Calculated properties

HSE06 ΔSCF on r2SCAN+rVV10 geometries run on fluorinated monoclinic HfO2(001) with 7.6 × 10¹⁴ bridging F atoms/cm², Hf atom (bonded to 4 Cl, and to O and F of the surface) of intact adsorbed HfCl4, coverage 0.95 per nm² (remark: its lab check passed, but had no case like this; one of several forms of this termination; the surface is metastable, as it has a lower form; its calibration, in a metal, may not carry over; less sure for a transition metal in a compound) finished: Hf 4f7/2 BE (vs. E_vac of the adsorbate-free surface, one-point calibration to experiment) = 23.08 eV
HSE06 run on m-phase Hf0.5Zr0.5O2 (P21/c) containing aluminum at 9.38% and phosphorus at 9.38% of all cations, stress-free, one quasi-random Hf13Zr13Al3P3O64 cell (remark: not checked against measurements) finished: smallest of the three pseudocubic lattice parameters = 5.057 Å, middle pseudocubic lattice parameter = 5.177 Å, largest pseudocubic lattice parameter = 5.340 Å